First-principles data

Compound  Symmetry  System  Method  Remark  Result
H interstitial in a Mo(110)/monoclinic HfO2(010)/Mo(110) stack  -  depth in electrode 3.2 Å (from interface 1), sheet density 9.4×10¹³ cm⁻²  LAK  one site in one model  hydrogen Bader charge -0.63 e
H-terminated Si(100)-(2×1) (one H per dimer atom) after addition of 0.8 HCl per nm²  -  recoil ejection of SiH2 from the surface, recoil group: whole SiH2, direction: outward normal, Si-Si bonds to surface: 2, depth of group's Si below highest atom: 1.78 Å, cell: 1.18 nm², temperature: 0 K  PBEsol on r2SCAN geometries  the same calculation in r2SCAN missed its lab check on differences between elements' cohesive energies  neutral SiH2 removal energy at frozen geometry 5.06 eV
interstitial O in amorphous Ga-Zn oxide (Ga:Zn = 2:1)  -  at a site where it rests at charge 0 as a peroxide ion, with O bonded to Ga at 1.89 Å, Zn at 2.10 Å, and O bonded to Ga at 1.95 Å, Zn at 2.16 Å, Zn at 2.22 Å  HISS  a learned potential made the glass; not checked against measurements, and a related check on crystals missed; a single hole may be bound too weakly; one site in one model; includes a lasting rearrangement of the glass  correlation energy U including structural relaxation -0.74 eV
gaseous RuCl2Br2  -  name: dibromodichlororuthenium  ωB97M-V without VV10//ωB97X-D3(BJ)  not checked against measurements  α_iso (static, electronic) 18.0 Å^3
F at the Σ5 (001) twist grain boundary in fcc Rh  -  one solute atom per 0.72 nm²  RPBE  only its sign in r2SCAN was checked against measurements  change in ideal work of separation per segregant atom, Rice-Wang thermodynamic model, segregant at its most favourable site on either fracture surface (negative if embrittling) -2.61 eV
wurtzite gallium mononitride  P63mc, #186  substitutional Au impurity at the Ga site, 1 × 10^20 defects per cm^3, each with charge +1 and 3 unpaired electrons, no scattering by free carriers, mean over crystal directions  HSE06 (partly with r2SCAN force constants) + T-matrix and Boltzmann transport  the same calculation in r2SCAN missed its lab check on dopants that give free carriers; leaves out scattering by the defect's spin or reorientation; from a small supercell, whose images affect the defect strongly  LTC at 300 K with the defect modelled solely by its mass difference ΔM 111 W/m·K
tetragonal (P42/nmc) HfO2 with Gd on 6.25% of the cation sites, Si on 3.12% of the cation sites and compensating vacancies on 1.56% of the O sites  -  stress-free, one quasi-random Hf29Gd2SiO63 cell  r2SCAN  not checked against measurements; the tetragonal cell is distorted, and is tetragonal only on average  minimum pseudocubic lattice parameter 5.090 Å; median of the three pseudocubic lattice parameters 5.110 Å; largest pseudocubic lattice parameter 5.167 Å
monoclinic hafnium dioxide  -  substitutional Cr impurity at the Hf site, charge -1, spin 3/2, about C1 symmetry, nucleus: O with 1 Cr at 1.94 Å and 2 Hf at 2.04 to 2.05 Å, 1.94 Å from the atom with the most spin  PBEsol on HSE06 geometries  -  ¹⁷O A_iso 2.04 MHz; A_dip(¹⁷O) (A∥ = A_iso + 2A_dip) 2.11 MHz; ¹⁷O quadrupole coupling constant -2.10 MHz; Voronoi atomic spin population ρ 0.016 electrons
Si0.5Ge0.5(100) with each Si–Ge dimer capped by OH at Si and H at Ge, alternating sides along the row  -  etch step (*Ge)(*GeH)(*Si)Si(OH) + HF(g) → (*Ge)(*Si)SiF(OH) + *GeH2 (HF breaking the Si-Ge dimer bond), reacting Si initially bonded to O (1.66 Å), Si (2.36 Å), Ge (2.40 Å) and Ge (2.46 Å), breaking the 2.46 Å bond, cell area 1.22 nm²  HSE06-D3(BJ)//r2SCAN+rVV10 with a ωB97M-V cluster correction  not checked against measurements; one random arrangement of the alloy  E_ads of the reactant (negative if bound) -0.58 eV; E_rxn (product minus isolated reactants) -1.54 eV
titanium monosilicide (TiSi)  Pnma, #62  (011) surface, outer planes as cut: Ti2/Ti2/Si2/Si2 at depths of 0.0/0.7/1.5/2.1 Å, axes: 6.5 × 3.6 × 5.0 Å  r2SCAN+rVV10//rev-vdW-DF2  not checked against measurements  surface energy per unit area (at mid-range chemical potentials) 3.32 J/m^2
Al5W  P6322, #182  -  optB88-vdW//rev-vdW-DF2  not checked against measurements  Gibbs free energy of formation at 200 °C (harmonic approximation) -0.135 eV atom⁻¹; Gibbs free energy of formation at 300 °C (harmonic approximation) -0.130 eV atom⁻¹; Gibbs free energy of formation at 400 °C (harmonic approximation) -0.126 eV atom⁻¹
HfZrO4  P-1  interstitial Ta, an ordered alloy  r2SCAN  -  nearest-neighbor Ta-O distance (charge state +5) 1.90 Å; nearest-neighbor Ta-O distance (charge state +4) 1.96 Å; nearest-neighbor Ta-O distance (charge state +2) 2.08 Å; nearest-neighbor Ta-O distance (charge state +1) 2.08 Å
free-standing (010) slab of polar orthorhombic (Pca21) ZrO2 with 6 cation layers  -  polar c axis, coverage of 4 H2O per 27 Å² on each face  r2SCAN+rVV10  not checked against measurements  polar displacement at the film center normalized to the bulk value (along the bulk polar direction) 91 %; magnitude of the in-plane cation off-centering relative to the anions at the slab center 0.264 Å; mid-film cation–anion polar displacement (out-of-plane magnitude) 0.006 Å
the gas-phase reaction Ru(EtCp)(dmpd) + Si(NH2)4 → Ru(NHSi(NH2)3)(EtCp) + Hdmpd  -  second reactant: a molecular model of an amino group; surface modeled: silicon nitride; Hdmpd: 2,4-dimethyl-1,3-pentadiene, dmpd: 2,4-dimethylpentadienyl  ωB97M-V//ωB97X-D3(BJ)  -  Eckart transmission coefficient for the highest-energy transition state at 100 °C 1; Eckart transmission coefficient for the highest-energy transition state at 200 °C 1; Eckart transmission coefficient for the highest-energy transition state at 300 °C 1; Eckart transmission coefficient for the highest-energy transition state at 400 °C 1
CH3CH(CH2)CH3 adsorbed on Al/Ni-terminated NiAl(110)  -  in-plane cell area 0.94 nm²  RPBE//rev-vdW-DF2  not checked against measurements; the surface itself rearranges; at best metastable in rev-vdW-DF2; a forced packing, past saturation  average formation energy per adsorbed species at 7.5 per square nanometre, relative to CH4 and H2 in the gas phase 6.66 eV
vacant O site near the boundary between non-crystalline SiO2 and non-crystalline InGaZnO4  -  0.1 Å into the amorphous SiO2 from interface 2, total charge 0, reaction: the O vacancy + H2 → 2 H on its cations  r2SCAN  one path at one site in one model; not checked against measurements  relative energy of the initial state (zero: separated neutral site and H2 gas molecule) 0.45 eV; ΔETS vs. neutral site + H2(g) 1.80 eV; energy of the reaction-path end point relative to the neutral site and H2 at infinite separation -0.45 eV
isolated system of one neutral fluorine atom and one neutral cobalt atom  -  lab energies for Co on stationary F, classical scattering off the repulsive wall of the lowest electronic state found  scalar-relativistic r2SCAN  not checked against measurements  elastic stopping cross section at 410 eV 334 eV Å²; elastic stopping cross section at 1231 eV 571 eV Å²; elastic stopping cross section at 4102 eV 944 eV Å²; elastic stopping cross section at 12306 eV 1290 eV Å²
AlLuSi  Cmcm, #63  r²SCAN meta-GGA geometry, axes labelled b, c, a from longest to shortest  r2SCAN  -  Fermi velocity averaged over the Fermi surface 7.75 ×10⁵ m/s
V/N co-substituted polar orthorhombic Hf0.5Zr0.5O2, V at 6.25% of the cation sublattice and N at 3.12% of the anion sublattice  -  stress-free, single Hf15Zr15V2O62N2 special quasirandom structure, collective polarization reversal through the Pbcm intermediate with oxygen crossing the cation planes  r2SCAN+rVV10  not checked against measurements  switching barrier Eb 135.4 meV per formula unit; ΔE between final and initial polarization states, E_final − E_initial, with dopants kept on their original sites 1.3 meV per formula unit; ½ΔP on switching, c-axis component 71.7 μC cm⁻²
adsorbed CH3 on the (111) surface of iridium  -  in-plane cell area 1.03 nm²  rev-vdW-DF2  at best metastable in rev-vdW-DF2; a forced packing, past saturation  average E_ads at 13.6 adsorbates/nm², negative for exothermic adsorption -0.93 eV
Cu2O(100) with 5.6 bridging OH per 100 Å² (model for the native oxide on copper)  -  reaction O-H* + Mo(NMe2)4 → O-Mo(NMe2)3* + HNMe2 (Mo(NMe2)4 = tetrakis(dimethylamido)molybdenum), A = 1.43 nm² per cell  r2SCAN+rVV10  -  q_Bader of the reacting O atom at the transition state -1.17 e; q_Bader of the reacting H atom at the transition state 0.53 e; q_Bader of the reacting Mo atom at the transition state 1.86 e; q_Bader of the reacting N atom at the transition state -1.19 e
HBr on clean amorphous InGaZnO4  -  coverage 0.86 per nm², reacted: split into Br (on Zn) and H (on O), 1 Br-H bond opened  r2SCAN+rVV10  one small patch, and a learned potential made the glass  closest bonding distance of adsorbate Br to surface Zn 2.44 Å; closest bonding distance of adsorbate H to surface O 0.98 Å
isolated system of one neutral selenium atom and one neutral palladium atom  -  lowest unrestricted SCF solution located  scalar-relativistic r2SCAN  the basis may hold a barely bound electron too tightly  mean-square total spin ⟨S²⟩ at a distance of 0.35 Å 1.00
amorphous 3:1:2 indium-gallium-zinc oxide  -  In atom (neighbours O at 2.04, 2.09, 2.11, 2.17 and 2.23 Å; nearest metal Zn at 2.98 Å), quenched, defect-free, sample ID 7  r2SCAN ΔSCF  not checked against measurements; a learned potential made the glass  In 3d core-level binding energy shift relative to the In average in the defect-free film 0.05 eV
the gas-phase dissociative electron attachment e⁻ + SiMe2F → SiMe2 + F⁻  -  -  r2SCAN-D4//ωB97X-D3(BJ)  not checked against measurements  thermodynamic threshold energy at 0 K 2.49 eV
the gas-phase reaction ReCl(CO)5 → ReCl(CO)4 + CO  -  -  ωB97M(2)//PBE0-D3(BJ)  not checked against measurements  ΔH_diss(298 K) of the bond 129.8 kJ mol⁻¹
loss of H⁻ from WHCl4 on gas-phase electron attachment to leave neutral WCl4  -  -  r2SCAN-D4//ωB97X-D3(BJ)  not checked against measurements  thermodynamic threshold energy at 0 K 1.25 eV
triply charged cation [Mn(NH3)(H2O)5]³⁺ in water  -  high-spin octahedral, S = 2  ωB97M-V/SMD//B3LYP-D4 with 12 explicit outer waters  -  total IAO charge of the explicit outer hydration shell 0.86 e
C6H6 adlayer/β-Mo2N(001) (Mo/N-terminated)  -  in-plane cell area 1.62 nm²  RPBE//rev-vdW-DF2  not checked against measurements; at best metastable in rev-vdW-DF2; a forced packing, past saturation  average E_ads at 3.1 adsorbates/nm², negative for exothermic adsorption 0.38 eV; average E_ads at 3.7 adsorbates/nm², negative for exothermic adsorption 0.96 eV
one Ir atom on free-standing monolayer 1T-ZrS2 with one S vacancy in the upper face  -  where it lands from below  r2SCAN+rVV10  the spin state depends on the k-mesh  m_Hirshfeld(Ir) 0.00 μB; spin moment of the whole cell (N↑ − N↓) 1 μB
interstitial F at the coincidence interface of Al3Sc(111) with two sheets of graphene  -  one solute atom per 0.87 nm², matched at 3:16 surface cells, rotated by 30°, graphene strained by 1.8% and 1.8%  RPBE+D4  the same calculation in r2SCAN missed its lab check; an idealized interface, with no sites tried inside the graphene  change in Griffith work of interfacial separation per solute atom (Rice-Wang, negative if embrittling), solute on the Al3Sc fracture surface -0.20 eV
gas-phase dissociation AlBr3(thf) → AlBr3 + THF  -  thf: tetrahydrofuran  PBE0-D3(BJ)//ωB97X-D3(BJ)  not checked against measurements  0 K bond dissociation energy 1.52 eV